transition-state theory on r2SCAN+rVV10 predicts that one triplet O2 molecule in glassy GeSe2 (at the limiting aperture of a single model cell, centered 2.12 Å from the closest atom of the undeformed glass, with a nearest contact of 2.76 Å from diffusant O to network Se) (remark: not checked against measurements; a learned potential made the glass; the search can miss sites where the gas takes an electron or reacts; the top is approximate, as no saddle converged; uncertain by an order of magnitude or more; a real film may be far more permeable) has a log_10 of the 25 °C dilute-gas permeability through that cell, expressed in mol s⁻¹ m⁻¹ Pa⁻¹ of -25.7, a log_10 of the 200 °C dilute-gas permeability through that cell, expressed in mol s⁻¹ m⁻¹ Pa⁻¹ of -21.7 and a log_10 of the 400 °C dilute-gas permeability through that cell, expressed in mol s⁻¹ m⁻¹ Pa⁻¹ of -19.6. transition-state theory on rev-vdW-DF2 on r2SCAN+rVV10 geometries predicts that one N2 molecule in glassy Nb2O5 (remark: not checked against measurements; a learned potential made the glass; uncertain by an order of magnitude or more; a real film may be far more permeable; in some cells a lower path may be missing) has a base-10 logarithm of the dilute-gas permeability P in mol/(m s Pa) at 25 °C, median across 5 cells of -50.9, a base-10 logarithm of the dilute-gas permeability P in mol/(m s Pa) at 200 °C, median across 5 cells of -37.8 and a base-10 logarithm of the dilute-gas permeability P in mol/(m s Pa) at 400 °C, median across 5 cells of -31.2. transition-state theory on r2SCAN on r2SCAN+rVV10 geometries predicts that one N2 molecule in glassy GeO2 (remark: not checked against measurements; a learned potential made the glass; uncertain by an order of magnitude or more; a real film may be far more permeable; in some cells the top is approximate, as no saddle converged) has a base-10 logarithm of the dilute-gas permeability P in mol/(m s Pa) at 25 °C, median across 5 cells of -31.6, a base-10 logarithm of the dilute-gas permeability P in mol/(m s Pa) at 200 °C, median across 5 cells of -25.5 and a base-10 logarithm of the dilute-gas permeability P in mol/(m s Pa) at 400 °C, median across 5 cells of -22.3. transition-state theory on r2SCAN+rVV10 gives one CO2 molecule in glassy GeS2 (at one cell's bottleneck, in a ring of 10 Ge and 10 S atoms, centred 2.76 Å from the nearest atom of the undisturbed glass, closest contact O to S 2.96 Å) (remark: not checked against measurements; a learned potential made the glass; uncertain by an order of magnitude or more; a real film may be far more permeable) a log_10 of the 200 °C dilute-gas permeability through that cell, expressed in mol s⁻¹ m⁻¹ Pa⁻¹ of -14.3 and a log_10 of the 400 °C dilute-gas permeability through that cell, expressed in mol s⁻¹ m⁻¹ Pa⁻¹ of -14.4.